Calculated properties

Compound & Space group & Case & Theory & Remark & Hole conductivity effective mass (directional harmonic mean) [m0] \\
\hline
α-N & Pa-3 & under uniaxial strain of -2.4% in the [110] direction & TASK & doubtful & 8.075 \\